r2SCAN gives cubic Cr₄CuSe₈Sn in F4̄3m, #216 a density of states at the Fermi level with spin-orbit coupling of 0.28 per eV per atom.
r2SCAN gives orthorhombic Ag₆Ca₅In in Immm, #71 a DOS at the Fermi level of 0.52 per eV per atom.
r2SCAN gives ThCr2Si2-type As₂BaRu₂ in I4/mmm, #139 a barium 5d density of states at the Fermi energy per eV per barium atom of 0.14, a ruthenium 4d density of states at the Fermi energy per eV per ruthenium atom of 0.51, an arsenic 4s density of states at the Fermi energy per eV per arsenic atom of 0.024 and an arsenic 4p density of states at the Fermi energy per eV per arsenic atom of 0.19.
r2SCAN predicts that Rb2GdF6 in P-62m has an intraband plasma frequency of 0.70 eV, a vF,rms of 0.57 ×10⁵ m/s, a ρ0 × λ of 63.8 ×10⁻¹⁶ Ω m², a lowest plasma frequency ωp of 0.32 eV, a highest plasma frequency ωp in any direction of 1.12 eV and a product of resistivity and electron mean free path along the most favourable axis of 26.9 ×10⁻¹⁶ Ω m².